First-principles data

Task: estimate the LDA result for orthorhombic Cu1 O1 Y3 [Cmcm].
Answer: calculated band gap 0.00 eV

Q: What does r2SCAN+D3(BJ) give for a two-dimensional structure of monoclinic Hf2 Se7 Te1 Ti2 [Pm] (2 layers) (remark: doubtful)?
A: The work function is 5.33 eV.